Calculated properties

[r2SCAN+rVV10] a free-standing (011) film of 6 cation layers cut from polar orthorhombic (Pca21) ZrO2, polar axis c, with 3 H2O taken up on each face and 1 × (H⁺ taken off on the positive face and H⁺ added on the negative face) per 38 Å² cell (remark: not checked against measurements; sensitive to the arrangement of H; the k-mesh can miss a band edge): electron affinity χ of the positively poled surface, referenced to the bulk conduction band minimum = 2.08 eV, E_vac − E_CBM(bulk) at the negative polar face = 1.80 eV